- BaSrAl4S8 (C222), biaxial ε∥ = -1%, (100) plane: SG4 E(ε) − E(0) 1.202 meV atom⁻¹, avg. in-plane stress (+ = tension) -0.758 GPa
- Fe6Co (R-3m), pressurized to 1.5 GPa: DFT-PBEsol total magnetic moment per atom 2.22 μB per atom
- PbF4 (C2/c): rev-vdW-DF2 calculated electronic band gap 0.83 eV
- AgLaPt2Al2 (P-3m1): DFT-PBEsol D(E) averaged from about 0.2 eV below to about 0.2 eV above EF 0.518 states/eV per atom
- K2Pt4SeS5 (Cm): GW (G₀W₀@HSE06) calculated direct band gap 2.440 eV
- Mn2Fe2Pd3 (Imm2): MACE-MPA-0 (machine-learned potential) arithmetic mean of the Voigt and Reuss shear moduli 43.71 GPa, Hill-averaged Young's modulus 116.0 GPa, Poisson's ratio (Voigt–Reuss–Hill average) 0.327, longitudinal wave speed cL in a polycrystal 4.273 km s⁻¹, aggregate shear-wave velocity VS 2.165 km s⁻¹, Debye temperature derived from elastic moduli 301.6 K
- C2H10BN (P21/c), pressurized to 1.5 GPa: PBEsol+D3(BJ) (remark: doubtful) harmonic average of the effective mass of holes over crystal directions 2.735 m0
- Pd3In (Pm-3m), biaxial ε∥ = +2.4%, (110) plane: rSCAN volume per atom 16.4 Å³ per atom